DFT results

At the r²SCAN level, B2 Ba2 K1 Na1 O6 (No. 12) shows a field gradient Vzz (K) of -2.96 ×10²¹ V/m², a field gradient's asymmetry (K) of 0.20, a quadrupole coupling size (K) of 4.31 MHz, a highest NQR line (K) of 2.17 MHz, a field gradient Vzz (Na) of 1.87 ×10²¹ V/m² and a field gradient's asymmetry (Na) of 0.15.
According to r²SCAN, Np2ClF6 (Immm) has a net magnetic moment of 0.78 μB/atom.
According to r²SCAN+rVV10, F2 O2 Te1 (No. 123) has a nearest neighbours (Te–F) of 1.84 Å and a nearest neighbours (Te–O) of 1.87 Å.
At the r²SCAN+rVV10 level, C$_{12}$H$_{8}$CuN$_{5}$S$_{2}$ (No. 2) shows a volume of 11.4 Å³/atom.
At the r²SCAN level, cubic BaZrO$_{3}$ shows a distance to the next valence band of 0.00 eV.
At the r²SCAN level, Cu5AgAu6 (Immm) shows an interband ε2 (3 eV) of 7.5 and an interband ε2 (5 eV) of 4.7.
At the r²SCAN+U level, Cl7 Cs1 Pu2 (No. 65) shows a nearest neighbours (Pu–Cl) of 2.73 Å and a nearest neighbours (Cs–Cl) of 3.75 Å.
According to r²SCAN+rVV10, Ce1 Cs3 Se6 Y2 (No. 12) has a formation energy of -2.04 eV/atom.
According to r²SCAN, Co1 Ir1 V1 Zn1 (No. 216) has a formation energy of -0.35 eV/atom.
According to r²SCAN, Cu1 La6 Pt5 (No. 2) has a mean Bader charge (La) of 1.45 e, a mean Bader charge (Pt) of -1.61 e and a mean Bader charge (Cu) of -0.64 e.
According to r²SCAN+U, Cl3 N1 Np2 (No. 12) has a nearest neighbours (Np–N) of 2.30 Å and a nearest neighbours (Np–Cl) of 2.84 Å.
According to r²SCAN, In5 La2 Pt4 (No. 69) has a bulk modulus of 104 GPa.
According to r²SCAN, Cs1 F3 Tl1 (No. 225) has a gap slope with pressure of -132 meV/GPa, a calculated gap slope with log volume of 4.80 eV, a calculated least direct gap slope with log volume of 4.54 eV and a hydrostatic bulk modulus of 36.2 GPa.
According to r²SCAN+rVV10, Eu(OH)2Br (P21/m) has a site moments (Eu) of 6.02 μB and a site moments (Br) of -0.05 μB.
According to r²SCAN+rVV10, Ag1 Ba1 F1 Te1 (No. 129) has a bulk modulus of 49 GPa.
According to r²SCAN+rVV10, Cl2 P1 Rh1 (No. 156) has a gap slope with pressure of -26.8 meV/GPa, a calculated gap slope with log volume of 0.98 eV, a calculated least direct gap slope with log volume of 0.73 eV and a hydrostatic bulk modulus of 36.7 GPa.
According to r²SCAN, SrCaLa2Co (P4/mmm) has an elastic constant (C11) of 55.1 GPa, an elastic constant (C12) of 24.0 GPa, an elastic constant (C13) of 16.6 GPa, an elastic constant (C33) of 49.9 GPa, an elastic constant (C44) of 14.6 GPa and an elastic constant (C66) of 21.8 GPa.
At the r²SCAN+U level, λ-MnO$_{2}$ shows a shear modulus of 75.6 GPa, a Young's modulus of 185 GPa, a Poisson ratio of 0.23, a density of 4.40 g/cm³, a hydrostatic bulk modulus of 112 GPa and a universal anisotropy index of 0.36. In experiments on MnO2 (phase not stated), the density is 5.03 g/cm³ (298 K) and the bulk modulus is 340 GPa (polycrystal, adiabatic, Birch-Murnaghan fit, initial density 4.31 g/cm3, shock-wave Hugoniot).
According to r²SCAN, Au3 Ca2 Ga4 Sb1 (No. 115) has an interband ε2 (3 eV) of 14 and an interband ε2 (5 eV) of 5.1.
At the r²SCAN level, B4 Nb1 V1 (No. 71) shows a states at the Fermi level of 0.28 per eV per atom.
According to r²SCAN+rVV10, Bi2 Sc1 Sr2 (No. 72) has a volume of 36.3 Å³/atom.
At the r²SCAN+rVV10 level, Cl6 Na1 Rb1 Tc1 (No. 163) shows a field gradient Vzz (Rb) of -1.90 ×10²¹ V/m², a field gradient's asymmetry (Rb) of 0.00, a quadrupole coupling size (Rb) of 6.13 MHz, a highest NQR line (Rb) of 3.06 MHz, a field gradient Vzz (Na) of 0.38 ×10²¹ V/m² and a field gradient's asymmetry (Na) of 0.01.
According to r²SCAN+rVV10, RbGaS2 (C2/c) has a bulk modulus of 35 GPa.
According to r²SCAN, Au1 Ti2 Zn3 (No. 69) has a plasma frequency of 2.76 eV, a rms Fermi velocity of 3.27 ×10⁵ m/s, a resistivity times mean free path of 22.2 ×10⁻¹⁶ Ω m², a lowest plasma frequency of 1.64 eV, a highest plasma frequency of 4.12 eV and a resistivity times mean free path along best axis of 10.5 ×10⁻¹⁶ Ω m².